DFT results

When Ti<sub>2</sub>Ru<sub>3</sub>AgAl<sub>2</sub> (I-4m2, no. 119) is calculated with PBEsol+DMFT, the calculated band-gap energy is 0.0 eV.
We ran WC on Ti2Nb2Ru (R-3m) and found that its near-Fermi-level density of states (DOS, window half-width ≈ 0.2 eV) is 1.229 states/eV per atom.
When NaCl-type CaSe is calculated with SCAN, the cell volume per atom is 26 Å³/atom.
We ran optB88-vdW on PbSn3Te2Se2 (Cmmm) and found that its cell volume per atom is 31 Å³/atom.
When Ba<sub>2</sub>Cd<sub>2</sub>Au<sub>4</sub>ZnAg (C222, no. 21) is calculated with LDA (VWN), the calculated band-gap energy is 0.0 eV.
We ran r²SCAN on BaMg2AgAu (I4mm) and found that its basal-plane ρ<sub>e</sub>-ph at 300 K is 13.27 uOhm cm, its ρ<sub>c</sub> (phonon-limited, 300 K) is 20.64 uOhm cm, its e-ph coupling constant is 0.284 and its mean free path of electrons at 300 K is 11.68 nm.
We ran PET-OMat-S (machine-learned potential) on Au<sub>2</sub>In<sub>2</sub>SnSb (R3m, no. 160) and found that its lowest q = 0 optical phonon frequency ν<sub>opt</sub> (minus sign if imaginary) is 18.08 cm^-1.
We ran HSE06 on SrNi<sub>2</sub>B<sub>2</sub>N (I4/mmm, no. 139) and found that its near-Fermi-level density of states (DOS, window half-width ≈ 0.2 eV) is 0.339 states/eV per atom, its Hill-averaged shear modulus G<sub>H</sub> is 79.46 GPa, its Young's modulus (Voigt–Reuss–Hill average) is 202.8 GPa, its elastic stiffness c11 is 214.4 GPa, its elastic stiffness c12 is 141.8 GPa and its elastic stiffness c13 is 93.17 GPa.
We ran PBEsol on K<sub>2</sub>HfWO<sub>6</sub> (Fm-3m, no. 225) and found that its enthalpy of formation is -2.7 eV per atom.
We ran rVV10 on ordered Ge<sub>0.5</sub>Sn<sub>0.5</sub>S<sub>1.5</sub>Te<sub>0.5</sub> (P3m1, no. 156) (biaxially strained by -1.5% in the (0001) plane) and found that its near-Fermi-level density of states (DOS, window half-width ≈ 0.2 eV) is 0.559 states/eV per atom and its average in-plane normal stress (+ tensile, − compressive) is -0.885 GPa.
We ran MACE-MPA-0 (machine-learned potential) on KAgZn<sub>3</sub>O<sub>4</sub> (Cm, no. 8) and found that its cell volume per atom is 14 Å³/atom.
We ran HSE06+D3(BJ) on ZrSn<sub>2</sub>S<sub>4</sub>Se<sub>2</sub> (Cm, no. 8) (remark: without LO-TO splitting) and found that its highest phonon wavenumber at q = 0 (without LO–TO splitting) is 342 cm^-1.